Computed values

With MACE-MPA-0 (machine-learned potential), we obtain for SrAuCdGe$_2$ in No. 119 a polycrystalline shear modulus in the Voigt-Reuss-Hill approximation of 23.42 GPa, an E$_{Hill}$ of 62.10 GPa, a c$_{11}$ of 97.51 GPa, a c$_{12}$ of 28.36 GPa, a c$_{13}$ of 48.08 GPa and a c$_{33}$ of 91.01 GPa.
Calculations on PdPt$_2$Al in No. 123 with SevenNet-0 (machine-learned potential) yield a polycrystalline shear modulus in the Voigt-Reuss-Hill approximation of 47.91 GPa, an E$_{Hill}$ of 132.5 GPa, a c$_{11}$ of 237.8 GPa, a c$_{12}$ of 160.7 GPa, a c$_{13}$ of 167.5 GPa and a c$_{33}$ of 227.8 GPa.
With LDA, we obtain for NiAgCu$_6$ in No. 10 an electronic density of states near the Fermi level (within about 0.2 eV) of 0.364 states/eV per atom.
Calculations on CoZr$_4$N$_5$ in No. 87 (spins alternating (101) planes) with HSE06 yield a calculated band gap of 0.00 eV.
Calculations on B$_4$BiAsSb$_2$ in No. 38 (+0.8% biaxial strain in the (001) plane) with PBEsol yield a median optical excitation energy of 4.456 eV, an E(ε) − E(0) of 1.322 meV atom⁻¹ and an average in-plane normal stress (+ tensile, − compressive) of 1.677 GPa.
With HSE06, we obtain for Li8ZrSnO8 in Amm2 an average electron effective mass of 0.67 m_e.
With GLLB-SC, we obtain for Ca$_2$CPNIBr in No. 6 (remark: doubtful) a m$_h$* (harmonic average over directions) of 1.641 m_e.
With PET-OMat-S (machine-learned potential), we obtain for LuPd$_5$Al$_4$ in No. 123 a volume of 15.6 Å^3/atom.
With v2-sregTM, we obtain for Cu$_3$Sn in No. 194 (+4.5% shear strain between [0001] and [11-20]) an electronic density of states near the Fermi level (within about 0.2 eV) of 0.287 states/eV per atom.
With SevenNet-l3i5 (machine-learned potential), we obtain for RbYIn$_2$Br$_6$ in No. 146 a ΔH$_f$ of -1.48 eV/atom.
Calculations on CoIn$_3$ in No. 136 (+1.5% uniaxial strain along [110]) with r²SCAN yield an E(ε) − E(0) of 1.650 meV atom⁻¹ and a tension-positive uniaxial stress of 1.743 GPa.
With PET-MAD-S 1.6 (machine-learned potential), we obtain for CaAgTeF in No. 129 a c$_{44}$ of 26.62 GPa, a Poisson's ratio from the Hill-averaged bulk and shear moduli of 0.317, a speed of sound (longitudinal, polycrystalline) of 3.935 km/s, a shear sound speed (polycrystalline) of 2.036 km/s and a θ$_D$ from the mean sound velocity of 246.2 K.